## double perovskite Sr2InOsO6
r²SCAN results
theoretical band-gap energy: 1.29 eV

## tetragonal ThTc2Si2 (I4/mmm)
r²SCAN results
crystal density: 9.04 g/cm3
signed distance to the hull of all other phases (positive above): -1 meV atom⁻¹
cohesive energy (E_coh): 6.25 eV atom⁻¹
DOS at the Fermi level: 0.89 per eV per atom